When an O atom (in CO; bonded to C, and to 2 Mo of the surface; one of 2 alike) of the adsorbed product of the step Co(C5H5)(CO)* → Co(C5H5)* + CO* (earlier: CoCp(CO)2 dissociates at its bond to CO) on bare Mo(110) slab (surface concentration Γ = 0.89 nm⁻²) is calculated with r2SCAN ΔSCF on r2SCAN+rVV10 geometries (remark: its lab check passed, but had no case like this; the product may have lower forms), the oxygen 1s electron binding energy below the Fermi level after calibration against a single experimental peak is 531.61 eV.

When a surface O atom (bonded to 3 Hf, and to Hf of the adsorbate; 1.3 Å below the adsorbate-free surface's top heavy atom) beside reacted Hf(NMe2)4 (split into C6H18HfN3 (on Hf and O) and C2H7N (with H from the slab, with no bond to the surface)) on OH-terminated m-HfO2(-111) (terminal OH: 2.3 nm⁻², bridging OH: 2.3 nm⁻²) (surface concentration Γ = 0.76 nm⁻²) is calculated with HSE06 ΔSCF on r2SCAN+rVV10 geometries (remark: its lab check passed, but had no case like this; other products may be lower), the O 1s BE (vs. E_vac of the adsorbate-free surface, one-point calibration to experiment) is 535.16 eV and the oxygen 1s core-electron binding energy shift (ΔCEBE) from the same level in the substrate is -0.03 eV.

When an O atom (bonded to H and C, and to Al of the surface) of intact adsorbed iPrOH on non-crystalline Al2O3 carrying 7.2 fluorine atoms per nm² of surface (surface concentration Γ = 0.90 nm⁻²) is calculated with r2SCAN ΔSCF on r2SCAN+rVV10 geometries (remark: its lab check passed, but had no case like this; one small patch, and a learned potential made the glass; the surface is metastable, as it has a lower form), the O 1s BE (vs. E_vac of the adsorbate-free surface, one-point calibration to experiment) is 540.77 eV, the oxygen 1s core-electron binding energy shift (ΔCEBE) from the same level in the substrate is 3.05 eV, the initial-state O 1s chemical shift referenced to the substrate signal is 2.11 eV and the O 1s final-state shift vs. the substrate line is 0.94 eV.

We ran HSE06 ΔSCF on r2SCAN+rVV10 geometries on a surface O atom (bonded to 2 Si, and to Al of the adsorbate; 0.8 Å below the adsorbate-free surface's top heavy atom) beside reacted AlCl3 (split into AlCl2 (on O) and Cl (on Si)) on dried amorphous SiO2 surface with strained, exposed Si and a free OH density of 1.4 nm⁻² (surface concentration Γ = 0.69 nm⁻²) (remark: its lab check passed, but had no case like this; one small patch, and a learned potential made the glass; the surface is metastable, as it has a lower form; other products may be lower) and found that its O 1s BE (vs. E_vac of the adsorbate-free surface, one-point calibration to experiment) is 539.21 eV and its oxygen 1s core-electron binding energy shift (ΔCEBE) from the same level in the substrate is 1.05 eV.

We ran PBEsol ΔSCF on r2SCAN+rVV10 geometries on a surface O atom (bonded to 3 Zn, and to Hf of the adsorbate; 1.1 Å below the adsorbate-free surface's top heavy atom; one of 2 alike) beside the adsorbed product of the step Hf(NMe2)3* → Hf(NMe2)2* + NMe2* (earlier: Hf(NMe2)4 dissociates at its bond to NMe2) on pristine (10-10)-oriented slab of wurtzite-phase ZnO (surface concentration Γ = 0.75 nm⁻²) (remark: its lab check passed, but had no case like this; the product may have lower forms) and found that its O 1s BE (vs. E_vac of the adsorbate-free surface, one-point calibration to experiment) is 535.66 eV and its oxygen 1s core-electron binding energy shift (ΔCEBE) from the same level in the substrate is 0.04 eV.

We ran r2SCAN ΔSCF on r2SCAN+rVV10 geometries on an O atom (bonded to H and C; accepting an H bond from O, donating an H bond to O) of intact adsorbed HCOOH on amorphous InGaZnO4 surface at a coverage of 6.9 OH per nm² (surface concentration Γ = 0.86 nm⁻²) (remark: its lab check passed, but had no case like this; one small patch, and a learned potential made the glass; the surface is metastable, as it has a lower form) and found that its O 1s BE (vs. E_vac of the adsorbate-free surface, one-point calibration to experiment) is 538.25 eV, its oxygen 1s core-electron binding energy shift (ΔCEBE) from the same level in the substrate is 3.70 eV, its initial-state O 1s chemical shift referenced to the substrate signal is 2.07 eV and its O 1s final-state shift vs. the substrate line is 1.63 eV.

We ran PBEsol ΔSCF on r2SCAN+rVV10 geometries on an O atom (in CO; bonded to C) of reacted tricarbonyl(1,3-cyclohexadiene)ruthenium (split into C8H8O2Ru (on Ru) and CO (on Ru)) on bare Ru(0001) slab (surface concentration Γ = 0.99 nm⁻²) (remark: its lab check passed, but had no case like this; other products may be lower) and found that its oxygen 1s electron binding energy below the Fermi level after calibration against a single experimental peak is 530.42 eV.

We ran HSE06 ΔSCF on r2SCAN+rVV10 geometries on an O atom (bonded to C, and to Zr of the surface) of intact adsorbed acetic acid on hydroxylated monoclinic ZrO2(-111), with 4.5 bridging OH per nm² (coverage 0.75 per nm²) (remark: its lab check passed, but had no case like this; at best metastable, as a reacted form is lower; a bond of the surface opens) and found that its O 1s BE (vs. E_vac of the adsorbate-free surface, one-point calibration to experiment) is 536.82 eV and its oxygen 1s core-electron binding energy shift (ΔCEBE) from the same level in the substrate is 2.19 eV.